Formula, Symmetry, Case, Functional, Remark, Result
pseudomorphic Al/TaC(100) with a clean substrate surface, -, 1 monolayer, r2SCAN+rVV10, -, work function 4.47 eV; shortest distance between the first layer and substrate C atoms 2.07 Å; first-layer Bader charge per atom 0.59 e; absolute Hirshfeld spin moment per atom of the top layer 0.00 μ_B
Ag, Fm-3m, "isolated [110] nanowire with a diameter of 0.55 nm, made, 4 atoms per repeat", PBEsol on rescaled r2SCAN geometries, this method missed its lab check on elements' work functions, work function 4.46 eV
C adatom layer on CoSi2(110) terminated by both Co and Si atoms, -, 1.21 nm² cell, rev-vdW-DF2, -, "work function at a coverage of 0.8 per nm² 5.12 eV; q_Bader per adsorbate (average, 0.8 nm⁻²) -1.97 e; work function at a coverage of 2.5 per nm² 5.17 eV; q_Bader per adsorbate (average, 2.5 nm⁻²) -1.98 e"
pseudomorphic Mo on Ir(110), -, 1 monolayer, r2SCAN+rVV10, -, work function 4.07 eV; shortest distance between the first layer and substrate Ir atoms 2.59 Å; first-layer Bader charge per atom 0.69 e; absolute Hirshfeld spin moment per atom of the top layer 0.00 μ_B; d-band center of the top layer relative to the Fermi level -0.36 eV
bare TiN(100), -, "inhibitor layer of thiophene (bound by thiophene → C4H3S* + ½ H2), 1.78 nm² cell, 0.6 molecules per nm²", r2SCAN+rVV10, its electronic state is in doubt; this layer may not form, work function 3.08 eV
surface-bound NO on the (211) facet of rhodium, -, 1.07 nm² cell, rev-vdW-DF2, -, "work function at a coverage of 13.1 per nm² 6.02 eV; q_Bader per adsorbate (average, 13.1 nm⁻²) -0.35 e; work function at a coverage of 14.1 per nm² 6.04 eV; q_Bader per adsorbate (average, 14.1 nm⁻²) -0.35 e; work function at a coverage of 16.9 per nm² 6.00 eV; q_Bader per adsorbate (average, 16.9 nm⁻²) -0.36 e"
C adatom layer on IrAl(110) terminated by both Al and Ir atoms, -, 1.02 nm² cell, rev-vdW-DF2, "the surface itself rearranges; at best metastable in rev-vdW-DF2; may be far too high, as forms that rebuild the surface were set aside", "work function at a coverage of 9.8 per nm² 5.21 eV; q_Bader per adsorbate (average, 9.8 nm⁻²) -1.26 e"
an adlayer of N(CH3)2 on N-terminated ε-TaN(10-11), -, 1.12 nm² cell, rev-vdW-DF2, -, "work function at a coverage of 3.6 per nm² 3.51 eV; q_Bader per adsorbate (average, 3.6 nm⁻²) -0.49 e; work function at a coverage of 4.5 per nm² 3.35 eV; q_Bader per adsorbate (average, 4.5 nm⁻²) -0.51 e; work function at a coverage of 5.4 per nm² 3.38 eV; q_Bader per adsorbate (average, 5.4 nm⁻²) -0.52 e"